DFT results

According to HSE06, IrCo2Al3 in P4/mmm has an electronic density of states near the Fermi level (within about 0.4 eV) of 0.221 states/eV per atom, a spin polarization around the Fermi energy of 14.28 % and a largest on-site spin moment of 0.826 μ_B.
According to optPBE-vdW, the neutral Al vacancy (5-fold site) in Al3 Ga4 Sr2 Zn1 in P-4m2, no. 115 (30-atom host supercell) has an electronic density of states near the Fermi level (within about 0.4 eV) of 0.331 states/eV per atom.
At the r2SCAN level, S3 Sn1 Te1 V1 in P3m1, no. 156 shows an electronic density of states near the Fermi level (within about 0.4 eV) of 0.335 states/eV per atom, a spin polarization around the Fermi energy of 74.13 % and a largest on-site spin moment of 1.439 μ_B.
According to HSEsol, V2GaC in P63/mmc has an electronic density of states near the Fermi level (within about 0.4 eV) of 0.393 states/eV per atom.